compound	space group	case	functional	result
Hf3SiC	Cmcm	(110) surface, 13.0 Å film	r2SCAN	surface energy γ 2.56 J m⁻²
Cu3FeZr4(110) surface	P4/mmm, no. 123	6.8 Å film	PBEsol	work function Φ 3.86 eV
Cd2Se3Zn	P31m, no. 157	sulfur substitutional on selenium (SSe) (next to 3 Cd and 1 Zn), 1 in 18	PET-OMat-S (machine-learned potential)	substitutional energy -0.12 eV
1T-TiS2	P-3m1	sheet, 1 layer	r2SCAN+D3(BJ)	electron affinity χ 5.75 eV
Rh3ScY2(110) surface	P4/mmm, no. 123	9.3 Å film	r2SCAN	avg. NN distance r_NN 2.767 angstrom; slab thickness d between the centres of the outermost atoms 7.469 angstrom; shortest interatomic distance d_min 2.663 angstrom
NbSi6Ta3V6	Amm2, no. 38	lead substitutional on vanadium (Pb_V) (14-fold site), 16.7% Pb	optB88-vdW	electronic density of states near the Fermi level (within about 0.4 eV) 0.731 states/eV per atom
Mg2STe	I-42d	(110) surface, 4.3 Å film	TPSS	electron affinity χ 2.82 eV
Al5As4GaSb2	P2, no. 3	neutral arsenic vacancy (VAs) (site 1 of 3), 24-atom cell	PBEsol	computed highest occupied to lowest unoccupied eigenvalue gap 0.000 eV